First-principles data

At the DFT-r2SCAN level, Zr<sub>2</sub>Rh<sub>2</sub>In<sub>3</sub> (C2/m, no. 12) shows an unscreened intraband plasma energy of 3.28 eV, a minimum unscreened plasma energy over polarizations of 2.41 eV, a lowest bulk plasmon energy of 13.91 eV, a solar absorptance α<sub>s</sub> (opaque) of 44 %, a daylight transmittance of a 10 nm film of 26 % and a width of the energy range where the principal components of Re ε differ in sign of 0.00 eV.